PBEsol run on Al5In2P3As4 (R3m), -4.5% uniaxial deformation along [0001], cell otherwise fixed finished: calculated band gap = 1.0 eV
BLYP run on SnCdAsSb (R3m), +4.5% strain applied along the [0001] axis finished: volume = 36 Å³/atom